Crystal	Symmetry	System	Method	Isotropic hyperfine parameter A_iso of ¹⁴N [MHz]	Nitrogen-14 anisotropic hyperfine parameter (A∥ − a)/2 [MHz]	e²Qq/h (¹⁴N) [MHz]	η_Q	Voronoi spin population of the atom [electrons]	p-orbital spin population in the atom's PAW sphere [electrons]
wurtzite AlN	P63mc	Ta on Al's site, charge +1, spin 1/2, about Cs symmetry, nucleus: N with 3 Al at 1.89 to 1.90 Å and 1 Ta at 2.03 Å, 2.03 Å from the atom with the most spin	HSE	-1.43	2.74	0.55	0.54	0.062	0.016